Within ωB97M-V//r2SCAN+rVV10, NH2/α-Al2O3(1-102), hydroxylated (terminal OH: 4.1 nm⁻², bridging OH: 4.1 nm⁻²) (non-dissociative adsorption, θ = 0.82 nm⁻²) (remark: not checked against measurements) is found to have an adsorption energy (negative if bound) of -1.68 eV.
Within rev-vdW-DF2, the loss of one H atom from adsorbed N2H4 to the Mo(110) surface, leaving NH2NH* and H*, at a N(CH3)2 precoverage of 2.7 per nm² (supercell area of 1.12 nm²) is found to have a nitrogen-hydrogen distance in the activated complex (bond being broken) of 1.28 Å, a ν‡ (magnitude of the imaginary frequency, fixed slab) of 1116 cm⁻¹, a total net Bader charge of the adsorbed species in the TS geometry of -0.33 e and an E_ZPE(TS) − E_ZPE(IS) of -0.16 eV.
La in solid solution in WN (Pm-3m) (element-rich limits at μi = μi(pure element) or where a vacancy formation energy reaches zero, other compounds neglected) was studied in PBEsol on r2SCAN geometries (remark: not checked against measurements; a lower resting form isn't counted; this route is in doubt), where its Q_int (equilibrium, W-rich, from the most stable site) equals 5.69 eV and its Q_int (equilibrium, N-rich, from the most stable site) equals 5.89 eV.
Within r2SCAN molecular dynamics, one impact of a neutral 25 eV Ar atom on OH-saturated Si(111), one OH per top Si (θ = 0°, aim point 0.1 Å from the topmost Si atom, impact parameters 0.70 Å to H at 2.1 Å above the top and 0.18 Å to O at 1.7 Å above the top, T = 0 K) (remark: not checked against measurements; one trajectory, not a mean) is found to have an E_kin(reflected Ar) of 0.44 eV, an Ar energy retention on reflection of 1.7 %, an angle between the outgoing direction of the reflected Ar and the surface normal of 26 degrees and a scattering angle of reflected Ar relative to the incident direction of 154 degrees.
Within HSE06 hybrid DFT, an O vacancy with added H near the interface of amorphous HfO2 on amorphous Al2O3 (0.1 Å into the amorphous Al2O3 from interface 1) (remark: one site in one model; this method missed its lab check) is found to have a one third of the trace of the 177Hf hyperfine tensor A, atom with the most spin, charge state 0 of -26.1 MHz.
aqueous Si-O scission with HF2⁻ as the etching species (SiF3-OSi(OH)3 cluster for SiO2) (1 M etchant, 6 more waters treated explicitly, associative channel) was studied in ωB97M-V/C-PCM//B3LYP-D4 (remark: this method missed its lab check), where its ΔG(TS4) vs. separated reactants (Si–O cleavage, 25 °C) equals -22.5 kJ mol⁻¹ and its ΔG of the product complex vs. separated reactants (25 °C) equals -43.9 kJ mol⁻¹.
Within DFT (PBEsol), antisite mixing between the sublattices of Zr3Al (Pm-3m) (S_LRO = 0.00, versus 1 for the ordered crystal and 0 for random site occupancy) (remark: a cell changed shape, which a film might not allow) is found to have a shortest Al–Al distance of 2.75 Å, a minimum Al–Zr nearest-neighbor distance of 2.74 Å and a shortest Zr–Zr distance of 2.81 Å.
A Si atom (bonded to 3 H and N, and to 2 Cu of the surface) of intact adsorbed SiH3(NEt2) on bare Cu(111) (coverage 1.14 per nm²) was studied in r2SCAN+rVV10, where its shortest Si-H bond distance equals 1.49 Å, its largest bond length d(Si–H) equals 1.67 Å, its d(Si–N) equals 1.79 Å, its adsorbate–surface Si–Cu bond length equals 2.32 Å and its vertical offset Δz from the highest non-H atom of the pre-adsorption surface equals 1.9 Å.
A Zn atom (bonded to 4 O at 1.94 to 2.02 Å) in a-In-Zn-O (cation ratio In:Zn = 1:2) (non-defective cell, melt-quench realization 4) was studied in r2SCAN meta-GGA (remark: such values missed their lab check; a learned potential made the glass), where its ⁶⁷Zn quadrupolar coupling constant C_Q equals 14.7 MHz and its quadrupolar asymmetry parameter ηQ equals 0.54.
the WBr4–Br bond-breaking step WBr5* → WBr4* + Br* on Si-terminated t-WSi2(112) with 4.8 CH3 nm⁻² preadsorbed (supercell area of 1.24 nm²) was studied in harmonic transition-state theory on RPBE//rev-vdW-DF2 (remark: the surface itself rearranges; the layer rearranges into a higher form than its reference, and a lower one may exist; any barrier to entering the layer is left out; may be too fast, as any rise to the separated fragments isn't counted), where its log10(sr) at 300 °C, with sr the reactive sticking coefficient without blocking by the layer equals -31.4.
the second transition state in the aqueous oxidation of the Si-Si bond of Si(OH)F-Si on an edge of a ten-atom cage cut from silicon and capped with H, as on a (100) face (a cluster model of silicon) by H2O2 with NH3 (3 further explicit waters, etchant at 1 mol/L, its parts already together, multistep oxidation; at this point: Si-O forms, Si-Si breaks, O-O breaks and H transfer) was studied in B3LYP-D4/C-PCM, where its Si–Si(leaving group) distance equals 2.501 Å and its imaginary frequency magnitude equals 332 cm⁻¹.
Within LAK on r2SCAN geometries, an H atom (of a hydroxyl; nearest O at 0.981 and 2.13 Å; its O has Zn at 2.06 Å (which has 4 O), In at 2.28 Å (5 O), In at 2.38 Å (5 O)) at interstitial H (charge +1; as a hydroxyl; nearest metals Zn at 2.4 Å, In at 2.7 Å, In at 2.7 Å, Zn at 2.9 Å and Zn at 3.0 Å) in amorphous In-Ga-Zn oxide (In:Ga:Zn = 2:1:3) (remark: such values missed their lab check, which had only other elements; a learned potential made the glass) is found to have a ²H quadrupole coupling C_Q (eQV_zz/h) of 0.251 MHz and a quadrupolar asymmetry parameter ηQ of 0.04.
Within transition-state theory on RPBE//r2SCAN+rVV10, the reaction AsH2* → AsH* + H* (decomposition of an adsorbed fragment; the group's H moves to a surface As atom that is three or more bonds from its site) at two bonded surface atoms (In-AsH2 and As-H) on otherwise clean InAs(110) surface (1.57 nm² supercell) (remark: r2SCAN+rVV10 missed its lab check on barriers; a higher saddle may lie on the way; the surface rearranged as it relaxed) is found to have a decadic logarithm of the kinetic constant for passing over the barrier, k in s⁻¹, at 400 °C of 2.3, a decadic logarithm of the kinetic constant for passing over the barrier, k in s⁻¹, at 550 °C of 4.0 and a decadic logarithm of the kinetic constant for passing over the barrier, k in s⁻¹, at 700 °C of 5.1.
V_O with NH added, near the amorphous HfO2/amorphous In2O3 interface (2.0 angstroms inside the HfO2 (amorphous) from interface 1) was studied in HISS (remark: one site in one model; a lower state of another sort isn't counted; a lower structure may be missing; the passivant doesn't stay bonded at the defect; the defect moves or rebonds away from this site; a nearby site is lower; not checked against measurements), where its ΔE_pass vs. gas-phase N2 and H2 molecules, negative if exothermic, EF at the mid-gap of a-In2O3 equals -1.34 eV and its NH3 passivation energy with H2 as by-product, negative when exothermic, Fermi level mid-gap in amorphous In2O3 equals -0.12 eV.
Within r2SCAN+rVV10, the band of the Si-O stretch of OH bonded to Si (mixed with the motion of the slab's own bonds; bend of OH bonded to Hf and Si; 5 modes per cell) at the reacting site after the step O-H* + Hf(OMe)4 → O-Hf(OMe)3* + MeOH on α-cristobalite SiO2(101) with 4.9 single silanols per nm² (1.6 nm² cell) (remark: such values missed their lab check in r2SCAN+rVV10; the product may have lower forms) is found to have a harmonic vibrational frequency of the band's lowest mode of 958 cm⁻¹ and a harmonic frequency ω of the band's highest-frequency mode of 1004 cm⁻¹.
Within HSE06 on r2SCAN geometries, InAs (F-43m) with Pb on 6.25% of the In sites (1.1×10²¹ cm⁻³) (periodic array of neutral dopants, at the undoped r2SCAN+rVV10 lattice, no spin-orbit coupling) (remark: not checked against measurements; unreliable, as the coarse k-mesh may polarize the carriers falsely; its carriers are neither clearly free nor bound) is found to have a magnetic moment per impurity atom of 0.50 μB, a local magnetic moment of Pb of 0.07 μB and a local magnetic moment on the neighbors of Pb of 0.19 μB.
dissociation of adsorbed BH2OC(CH3)(CHC(CH3)(O)) into acac* and BH2* on Ir(100) (acac: acetylacetonate) was studied in rev-vdW-DF2 (remark: this method missed its lab check; the barrier may be far too high, as the path may not begin at the reactant's lowest pose; a reactant or product has no intact minimum; further bonds break past the saddle), where its transition-state energy relative to the gas-phase reactant equals -0.98 eV.
Within DD-PBE0 on r2SCAN geometries, an extra Sb atom in amorphous sp²-bonded BN (charge -1, Fermi level at mid-gap, mean over cells' lowest sites) (remark: not checked against measurements; the glass is a bond-switching model; the guest binds to a flaw of the glass in some cells; an electronic state is unsure; the glass settled further in some cells) is found to have a solution energy relative to an isolated Sb atom of -0.97 eV.
Within harmonic transition-state theory on RPBE//rev-vdW-DF2, the reaction Ni(acac)2* + H* → Ni(acac)* + Hacac* on Al/Ni-terminated NiAl(110) precovered with 11.0 H per nm² (1.64 nm² cell, Hacac: acetylacetone (enol), acac: acetylacetonate) (remark: a lower path, on which other bonds change too, may exist; only an estimate, as no saddle converged; may be too fast, as any rise to the separated fragments isn't counted) is found to have a common logarithm of the rate constant of the forward reaction in s⁻¹ per site, at 200 °C and unit coverages of 3.8, a common logarithm of the rate constant of the forward reaction in s⁻¹ per site, at 300 °C and unit coverages of 5.6 and a common logarithm of the rate constant of the forward reaction in s⁻¹ per site, at 400 °C and unit coverages of 6.9.
a single Cr adatom at an A step (with a square microfacet) of Pt(111) was studied in transition-state theory on RPBE with PBEsol's prefactor (remark: the same calculation in r2SCAN+rVV10 missed its lab check on barriers; only a scale, as the barrier is under 3 kT), where its terrace hopping rate per path at 400 °C equals 2.2e+11 s⁻¹.
Within ωB97X-D3(BJ), the WO(NH2)2F2 + NH3 → WO(NH2)3F + HF protolysis transition state in the gas phase (along the singlet reaction coordinate) is found to have a distance between the W and F atoms of the bond being broken of 2.80 Å, a Mayer bond order of the breaking W–F bond of 0.16, a distance between the H and N atoms of the bond being broken of 1.53 Å, a Mayer bond order of the breaking H–N bond of 0.24, a distance between the W and N atoms of the bond being made of 2.07 Å and a Mayer bond order of the forming W-N bond of 0.84.
Ni(Me-amd) adsorbed on Al-terminated Ni2Al3(10-11) (Me-amd: N,N'-dimethylacetamidinate) was studied in rev-vdW-DF2, where its shortest Ni–Al bond length between adsorbate and surface equals 2.34 Å, its shortest N–Al bond length between adsorbate and surface equals 1.98 Å, its r(Ni–N) within the adsorbate equals 2.26 Å, its largest C-N bond length inside the adsorbate equals 1.48 Å and its C–C bond length in the adsorbate equals 1.51 Å.
Within LAK on r2SCAN geometries, an O atom (bonded to 3 In and 1 Zn; 2.56 Å from the defect) at interstitial H (charge +1; as a hydroxyl; nearest metals Zn at 2.3 Å, Zn at 2.4 Å, Zn at 2.6 Å, In at 2.8 Å and Zn at 3.0 Å) in a-InGaZnO (In:Ga:Zn = 5:1:3) (remark: such values missed their lab check; a learned potential made the glass) is found to have a ¹⁷O quadrupolar coupling constant C_Q of -2.43 MHz.
An O atom (bonded to 1 In and 2 Ga; to 1 In, 2 Ga and 1 Zn without the defect; 2.59 Å from the defect) at an O vacancy holding two H (charge +2; as one H on metal and a hydroxyl; the missing O was bonded to 2 In, 1 Ga and 1 Zn; nearest metals Zn at 2.0 Å, In at 2.2 Å, In at 2.3 Å, Ga at 2.5 Å and In at 3.4 Å) in a-InGaZnO (In:Ga:Zn = 1:2:1) was studied in LAK on r2SCAN geometries (remark: such values missed their lab check; a learned potential made the glass), where its ¹⁷O quadrupolar coupling constant C_Q equals 4.35 MHz.